Simulation summary

Calculations on SrRu2Ge2 (I4/mmm) with r2SCAN yield a free-carrier plasma frequency of 2.8 eV, a root-mean-square Fermi velocity of 0.40 ×10⁶ m/s, an ω_log of 16 meV, a λ-weighted rms phonon frequency √⟨ω²⟩ of 20 meV, a λ⟨(ħω)²⟩ of 83 meV² and an energy below which phonons contribute 50% of the EPC constant λ of 15 meV.

With r2SCAN+U, we obtain for Ba2CoTaO6 (Immm) (remark: has imaginary modes) a softest phonon mode frequency (negative if unstable) of -530 cm⁻¹ and an upper limit of the phonon spectrum of 781 cm⁻¹.

With r2SCAN, we obtain for BiBO3 (P21/c) a u_rms(O) along a at 298 K of 0.109 Å, a b-axis RMS displacement of O at 298 K of 0.102 Å and an O c-axis RMS displacement at 298 K of 0.117 Å.

Calculations on Nd3CuSiS7 (P63) with r2SCAN yield an average phonon frequency of the Nd atoms of 109 cm⁻¹, an average phonon frequency of the Cu atoms of 143 cm⁻¹, an average phonon frequency of the Si atoms of 396 cm⁻¹ and an average phonon frequency of the S atoms of 250 cm⁻¹.

With r2SCAN+rVV10, we obtain for Mg3Al2Se6 (R3) (at 600 K) a cubic-to-harmonic force ratio in percent at classical thermal displacements of 28, a % of heat-carrying phonon scattering from 4ph processes of 16 and a percentage contribution of tunneling to thermal conductivity of 8.

With r2SCAN, we obtain for Rh2UO6 (P42/mnm) (at 300 K) a phonon thermal conductivity in the a direction inside one 100 nm grain of 12 W m⁻¹ K⁻¹, a κ_L ∥ b (within one 100 nm grain) of 12 W m⁻¹ K⁻¹ and a c-axis κ_ph within one 100 nm crystallite of 12 W m⁻¹ K⁻¹.

With r2SCAN+rVV10, we obtain for ordered Hg0.25Cd0.75S (Pmn21) (remark: without LO-TO splitting) a highest optical phonon frequency at Γ of 299 cm⁻¹.

With r2SCAN+rVV10, we obtain for C5H11CoNO7S (P21) (remark: without LO-TO splitting) a highest optical phonon frequency at Γ of 3642 cm⁻¹.